At the ωB97M-V//r2SCAN+rVV10 level, the reaction B-O-H* + HfCl4 → B-O-HfCl3* + HCl (next cycle's ligand exchange; following O-H* + BCl3 → O-BCl2* + HCl and then O-BCl2* + H2O → O-BCl(OH)* + HCl and then O-BCl(OH)* + H2O → O-B(OH)2* + HCl; the grafted B is bonded to one O of the surface) on hydroxylated α-cristobalite SiO<sub>2</sub>(101) with 4.9 single silanols per nm² (in-plane supercell area 1.63 nm²) (remark: not checked against measurements) shows a ΔE<sub>ads</sub> before reaction (negative if bound) of -1.24 eV, an energy of reaction between isolated reactants and isolated products of -0.20 eV, an overall reaction energy at the best site found, separated reactants to separated products of -0.46 eV, an energy of reaction from isolated reactants to adsorbed products, before any product desorbs of -0.74 eV and an E<sub>des</sub> of the gaseous product of 0.54 eV.
At the RPBE//r2SCAN+rVV10 level, the reaction SiH3Cl(g) → SiH3* + Cl* (dissociative adsorption) at two top atoms that surface each other across a trough (bare Si and bare Si) on H-covered Si(110) surface, apart from the reacting sites (in-plane supercell area 1.25 nm²) (remark: not checked against measurements) shows a ΔE<sub>ads</sub> before reaction (negative if bound) of 0.15 eV and a reaction energy relative to the separated reactants of -1.64 eV.